Calculations on orthorhombic InAgSeTe (I212121) ((001) biaxial strain, ε_∥ = -2.4%, ε_⊥ = 0) with PBE (remark: doubtful: the gap is so narrow that the bands may be crossed or inverted) yield a calculated VBM–CBM gap of 0.04 eV.

With r2SCAN, we obtain for cubic VS2 (vanadium(IV) sulfide) (Pa-3) a calculated VBM–CBM gap of 0.68 eV.